| Formula | Space group | System | Functional | Remark | Result |
|---|---|---|---|---|---|
| LaTi0.875Ga0.125O3 | Pnma, orthorhombic | random solid solution | r2SCAN+U | - | net spin magnetization 0.00 μ_B/atom; relative volume deviation from Vegard's law 0.1 % |
| Ga0.75Fe0.25N | F-43m, cubic | random solid solution | r2SCAN meta-GGA | - | net spin magnetization 0.00 μ_B/atom |
| Zr0.875Cr0.125O2 | P21/c | random alloy | r2SCAN meta-GGA | - | net spin magnetization 0.00 μ_B/atom; relative volume deviation from Vegard's law 0.3 % |
| Bi1.5Fe0.5S3 | P1, triclinic | random solid solution | r2SCAN+rVV10 | The cell didn't keep the structure that is given, since its atoms moved up to 1.1 Å from their sites, so its values are those of a distorted form | net spin magnetization 0.00 μ_B/atom |
| Sc0.75Cr0.25N | Fm-3m | random alloy | r2SCAN meta-GGA | - | net spin magnetization 0.00 μ_B/atom; relative volume deviation from Vegard's law 0.1 % |
| Gd0.125Y0.875NbO4 | C2/c, monoclinic | random solid solution | r2SCAN meta-GGA | - | net spin magnetization 0.00 μ_B/atom |